DFT results

Q: What does r2SCAN+rVV10 give for a film of tetragonal Nb5Se4(110) on cubic BeSe(110) (remark: this method failed a lab check: work of separation)?
A: The ideal work of separation is 0.427 J/m^2.

Q: What does r2SCAN+rVV10 give for Nb3SiTe6 (space group Pnma)?
A: The ρ is 6.81 g/cm^3, the energy above the lowest-energy combination of other phases is -2 meV/atom, the E_coh per atom is 4.58 eV per atom and the electronic DOS g(EF) is 0.35 per eV per atom.
In the lab, it shows a density of 6.991 g/cm³ (orthorhombic, single crystal, calculated from X-ray cell).